compound; space group; system; method; remark; result
MoTi3Ge2; P-3m1, trigonal; -; hybrid DFT (HSE06); -; density of states within about 0.2 eV of the Fermi level 0.541 states/eV per atom
PtPdSi2; Pmn21, orthorhombic; -; v2-sregTM; -; density of states within about 0.2 eV of the Fermi level 0.271 states/eV per atom
Cr2Ta3; I4/mmm, tetragonal; -; SCAN; -; density of states within about 0.2 eV of the Fermi level 1.125 states/eV per atom
SnCoLa3; Pm-3m, cubic; -; mBEEF; -; density of states within about 0.2 eV of the Fermi level 0.639 states/eV per atom
Al2B2N2SbAs; Cm, monoclinic; in the Ga2B2N2SbAs lattice; r2SCAN+SOC; -; density of states within about 0.2 eV of the Fermi level 0.035 states/eV per atom
PbSi7; Cmm2, orthorhombic; -; DFT (r2SCAN); -; density of states within about 0.2 eV of the Fermi level 0.067 states/eV per atom
NbSi; Cmcm, orthorhombic; -; DFT (LDA); -; "density of states within about 0.2 eV of the Fermi level 0.563 states/eV per atom; mean Fermi velocity 4.994 10⁵ m/s"
YRuZn; P-6m2; -; r2SCAN+SOC; -; "density of states within about 0.2 eV of the Fermi level 0.376 states/eV per atom; mean Fermi velocity 5.747 10⁵ m/s"
CaCo2GeP; I4mm; on the lattice of SrCo2GeP; hybrid DFT (HSE06); -; density of states within about 0.2 eV of the Fermi level 0.280 states/eV per atom
Sr2Si3Ge; Pmm2, orthorhombic; -; r2SCAN+D3(BJ); -; density of states within about 0.2 eV of the Fermi level 0.340 states/eV per atom
PdPt3Y2Si2; P3m1, trigonal; in the Y2Pt3PdGa2 lattice; DFT-PBEsol; -; density of states within about 0.2 eV of the Fermi level 0.450 states/eV per atom
Cu3Ti2Hf; P-3m1, trigonal; -; DFT (r2SCAN); -; "density of states within about 0.2 eV of the Fermi level 0.610 states/eV per atom; spin polarisation near the Fermi level 7.20 %; largest spin moment on one atom 0.907 μB"
Mo4W3Ta; Pmmm, orthorhombic; -0.75% (100) biaxial strain; HISS; -; "density of states within about 0.2 eV of the Fermi level 0.369 states/eV per atom; mean in-plane stress, positive in tension -4.972 GPa"
NbWO4; Imm2, orthorhombic; -; WC; -; density of states within about 0.2 eV of the Fermi level 0.353 states/eV per atom
Pd2ScYMg; I-4m2, tetragonal; -; DFT-PBEsol; -; density of states within about 0.2 eV of the Fermi level 0.811 states/eV per atom
GaNi2Mo; P4/mmm, tetragonal; in the MoNi2Al lattice; DFT-PBEsol; -; "density of states within about 0.2 eV of the Fermi level 0.858 states/eV per atom; Drude plasma energy (mean over directions) 5.837 eV; Drude plasma energy (in the basal plane) 6.148 eV; Drude plasma energy (along c) 5.159 eV; resistivity times mean free path, ρλ (mean over directions) 6.912 10⁻¹⁶ Ω m²; resistivity times mean free path, ρλ (in the basal plane) 6.069 10⁻¹⁶ Ω m²"
GaHf2N; P63/mmc, hexagonal; uniaxial [1-100] strain of +1.5%, laterally clamped; hybrid DFT (HSE06); doubtful; density of states within about 0.2 eV of the Fermi level 0.267 states/eV per atom
SnTaZrS6; P3m1, trigonal; -; r2SCAN+rVV10; -; density of states within about 0.2 eV of the Fermi level 0.276 states/eV per atom
PbNi3; Pm-3m, cubic; in the Pt3Pb lattice; r2SCAN+SOC; -; "density of states within about 0.2 eV of the Fermi level 0.686 states/eV per atom; largest spin moment on one atom 0.648 μB; largest orbital moment on one atom, in size 0.073 μB"
Pt2NbMg; P4/mmm, tetragonal; -; DFT-PBEsol; -; density of states within about 0.2 eV of the Fermi level 0.378 states/eV per atom
InCu4Ca; F-43m, cubic; -; rSCAN; -; density of states within about 0.2 eV of the Fermi level 0.444 states/eV per atom
CuMoNbTi; F-43m, cubic; +0.5% (001) biaxial strain; r2SCAN+SOC; -; "density of states within about 0.2 eV of the Fermi level 0.947 states/eV per atom; mean Fermi velocity 3.448 10⁵ m/s; energy relative to the unstrained cell 0.416 meV/atom; mean in-plane stress, positive in tension 0.900 GPa"
NaAgAlF6; C2; -; DFT (r2SCAN); doubtful: two programs disagree under PBEsol; density of states within about 0.2 eV of the Fermi level 0.653 states/eV per atom
Au2AgGa; I4/mmm; -; DFT (r2SCAN); -; "density of states within about 0.2 eV of the Fermi level 0.328 states/eV per atom; mean Fermi velocity 10.89 10⁵ m/s"